Computed values

Compound & Space group & Theory & Remark & Effective mass of electrons [m_e] \\
\hline
tetragonal LuTaO$_4$ & P-4m2 & LDA (VWN) & doubtful & 0.63 \\
trigonal Na$_2$LiFeF$_6$ & P-3m1 & DFT-r2SCAN & doubtful & 8.75 \\